First-principles data

Ir2TaSc [P4/mmm, tetragonal] was studied in r2SCAN meta-GGA, where its mean atomic volume equals 16.3 Å³/atom. Ga3Cu2La2 [Cmcm, orthorhombic] was studied in r2SCAN meta-GGA, where its mean atomic volume equals 21.0 Å³/atom. C17H15ClO [P-1, triclinic] was studied in r2SCAN+rVV10, where its mean atomic volume equals 9.4 Å³/atom. Ga2Sr3GeSi [Imm2, orthorhombic] was studied in r2SCAN meta-GGA, where its mean atomic volume equals 27.2 Å³/atom. Rh2MnNb [Pmmn, orthorhombic] was studied in r2SCAN meta-GGA, where its mean atomic volume equals 14.8 Å³/atom. Within r2SCAN meta-GGA, Ba2RhPtZn6 [Fm-3m] is found to have a mean atomic volume of 23.2 Å³/atom. CoSrLi2O4 [I-42m, tetragonal] was studied in r2SCAN+U, where its mean atomic volume equals 11.8 Å³/atom. Within r2SCAN meta-GGA, Pd7ScSi2 [I4/mmm, tetragonal] is found to have a mean atomic volume of 15.4 Å³/atom. In2Li2Se3S [C2, monoclinic] was studied in r2SCAN+rVV10, where its mean atomic volume equals 24.9 Å³/atom. Within r2SCAN meta-GGA, PdCuRbSe5 [P21/m, monoclinic] is found to have a mean atomic volume of 25.9 Å³/atom. Within r2SCAN meta-GGA, AgPd3 [Pm-3m, cubic] is found to have a mean atomic volume of 15.4 Å³/atom. AgPd5Fe4 [P4/mmm, tetragonal] was studied in r2SCAN meta-GGA, where its mean atomic volume equals 14.2 Å³/atom. Within r2SCAN+rVV10, Bi7In12Mg [R-3, rhombohedral] is found to have a mean atomic volume of 28.8 Å³/atom. C15H16N2O5S [P-1, triclinic] was studied in r2SCAN+rVV10, where its mean atomic volume equals 9.6 Å³/atom. SnP2 [Cmmm, orthorhombic] was studied in r2SCAN meta-GGA, where its mean atomic volume equals 23.6 Å³/atom. Within r2SCAN meta-GGA, Y3Mg3Ni2 [C2/m] is found to have a mean atomic volume of 22.9 Å³/atom.